Sn5Ge3O8 (P4mm), P4mm order with 17% unlike pairs / SCAN (remark: doubtful: it includes the strain energy of another functional's geometry) / energy relative to the P4mm order with 50% unlike pairs: 1.765 meV/atom